At the r2SCAN+rVV10 level, an F atom (bonded to 2 W of the surface) of the adsorbed product of the step MoF6 → MoF5* + F* on uncovered (110) face of tungsten (surface concentration Γ = 0.88 nm⁻²) (remark: the product may have lower forms) shows a closest F–W contact distance to the surface of 2.09 Å, a largest F(adsorbate)–W(surface) bond distance of 2.13 Å and a height z (z = 0 at the top heavy atom of the adsorbate-free surface) of 1.6 Å.